DFT (r2SCAN) gives AlBPSb in P3m1, #156 a calculated Eg (direct) of 1.443 eV.